First-principles data

- ordered In₀.₆Al₀.₄P₀.₆Sb₀.₄ (No. 160): PET-OMat-S+D3(BJ) (machine-learned potential) elastic constant C44 23.89 GPa, Hill-averaged Poisson ratio 0.300, theoretical Vickers hardness (Hv, empirical model) 4.003 GPa, longitudinal wave velocity of the polycrystalline aggregate 4.517 km s⁻¹, aggregate shear-wave velocity VS 2.412 km s⁻¹, elastic-constant Debye temperature TD 268.1 K
- Sr2SnTe3Se (Ama2): DFT (r2SCAN) (remark: doubtful) directional harmonic mean hole mass ⟨1/mh*⟩⁻¹ 1.033 m₀